Calculated properties

Compound	Space group	System	Functional	Result	expt.
LuSc2N3	C2/m, No. 12	Sn_Lu, 1 of 5 replaced	DFT-PBE	unit-cell parameter a 5.626 Å; cell length b 9.747 Å; unit cell dimension c 3.247 Å; mean distance between the dopant and its 6 nearest neighbours 2.282 Å; relative change in volume per atom -0.937 %	-
TiIrO4	Cmmm, No. 65	Al_Ir, 1 of 4 replaced	DFT-r2SCAN	unit-cell parameter a 6.409 Å; cell length b 6.424 Å; unit cell dimension c 3.018 Å; mean distance between the dopant and its 6 nearest neighbours 1.914 Å; relative change in volume per atom -2.277 %	-
proustite Ag3AsS3	-	-	DFT-r2SCAN	unit-cell parameter a 10.72 Å; unit cell dimension c 9.150 Å	a = 10.76, c = 8.66 Å (proustite)
SiO2	-	(0001)-cut slab, ~7 Å thick	DFT-PBE	unit-cell parameter a 5.029 Å; cell length b 8.711 Å; nearest-neighbor distance averaged over all atoms 1.592 Å; vertical distance between the top and bottom atoms 6.651 Å	-
wurtzite InN	P63mc	C substituting for N, 12.5% C	DFT-PBE	unit-cell parameter a 3.586 Å; unit cell dimension c 5.838 Å; mean distance between the dopant and its 4 nearest neighbours 2.195 Å; relative change in volume per atom 1.025 %	-
LiF2H	R-3m, No. 166	-	DFT-PBE	unit-cell parameter a 3.042 Å; unit cell dimension c 13.26 Å	a = 3.003, c = 13.186 Å (CsCl2I type)
IrPtNiAl3	P4mm	-	DFT-PBEsol	unit-cell parameter a 2.936 Å; unit cell dimension c 9.157 Å	-
ScAg	-	(110)-cut slab, ~7 Å thick	DFT-PBEsol	unit-cell parameter a 3.381 Å; cell length b 4.781 Å; nearest-neighbor distance averaged over all atoms 2.863 Å; vertical distance between the top and bottom atoms 4.777 Å	-
CdHgZnTe3	P3m1, No. 156	with -2.4% equibiaxial strain parallel to (0001) in the ordered crystal's frame	DFT-PBEsol	unit-cell parameter a 4.386 Å; unit cell dimension c 11.23 Å	-
CrNbO4	I-4m2, No. 119	-	DFT-r2SCAN	unit-cell parameter a 3.899 Å; unit cell dimension c 9.467 Å; crystallographic density D_x 4.820 g/cc; nearest-neighbor distance averaged over all atoms 1.979 Å; minimum atomic pair distance r_min 1.973 Å	-
Mg2Cd2SeTe3	Cm	In substituting for Cd (site 2 of 2), 12.5% In	DFT-r2SCAN	unit-cell parameter a 16.70 Å; cell length b 4.520 Å; unit cell dimension c 7.866 Å; mean distance between the dopant and its 4 nearest neighbours 2.915 Å; relative change in volume per atom 0.974 %	-
K5Sr2Sb3	I4/mmm, No. 139	-	DFT-PBEsol	unit-cell parameter a 5.656 Å; unit cell dimension c 25.38 Å; crystallographic density D_x 3.011 g/cc; nearest-neighbor distance averaged over all atoms 3.508 Å; average nearest-neighbor distance around Sr (CN = 4) 3.325 Å	-
ordered Sc0.8Al0.2N	C2/m, No. 12	-	DFT-PBE	unit-cell parameter a 10.39 Å; cell length b 3.136 Å; unit cell dimension c 7.682 Å; crystallographic density D_x 4.207 g/cc; nearest-neighbor distance averaged over all atoms 2.188 Å; β (conventional cell) 119.1 °	-
SnSi4Ge5	Cm	B substituting for Si (site 3 of 4), 1 in 12	DFT (LDA)	unit-cell parameter a 13.08 Å; cell length b 3.894 Å; unit cell dimension c 9.650 Å; mean distance between the dopant and its 4 nearest neighbours 2.106 Å; relative change in volume per atom -2.917 %	-
ordered In0.5Ga0.5S0.75Te0.25	Cm, No. 8	-	PBE+D3(BJ)	unit-cell parameter a 16.74 Å; cell length b 3.851 Å; unit cell dimension c 13.31 Å; crystallographic density D_x 4.603 g/cc; nearest-neighbor distance averaged over all atoms 2.460 Å; β (conventional cell) 94.58 °	-
Ti4CN3	R-3m, No. 166	O_N (site 2 of 2), dopant: O, 16.7%	DFT-PBEsol	unit-cell parameter a 2.993 Å; unit cell dimension c 29.38 Å; mean distance between the dopant and its 6 nearest neighbours 2.168 Å; relative change in volume per atom 0.444 %	-